r2SCAN+rVV10//rev-vdW-DF2 predicts that the reaction Rh(CH2CHCHCH2)Cp(g) → Rh(s) + 25/4 C(s) + 11/4 CH4(g) (remark: this method missed its lab check, putting depositions too far uphill) has a reaction energy (electronic) of -4.87 eV, a reaction Gibbs energy at 200 °C with all gaseous species at partial pressures of 1 bar of -5.83 eV, a reaction Gibbs energy at 300 °C with all gaseous species at partial pressures of 1 bar of -6.01 eV and a reaction Gibbs energy at 400 °C with all gaseous species at partial pressures of 1 bar of -6.18 eV.

HSE06 on r2SCAN geometries gives an O atom (bonded to 3 In at 2.05 to 2.08 Å) in amorphous indium-zinc oxide (5:1 In:Zn) (defect-free, melt-quenched sample 1) (remark: such values missed their lab check; a learned potential made the glass) a ¹⁷O C_Q of 6.51 MHz.